DFT-PBE run on Sn3ZrLa2K2O12 (space group I4mm, #107) (remark: doubtful: the cell and its end members may not have kept one structure) finished: ΔE_mix vs. P4/mmm KLaSn2O6 and P4/mmm KLaZr2O6 = -11.33 meV/atom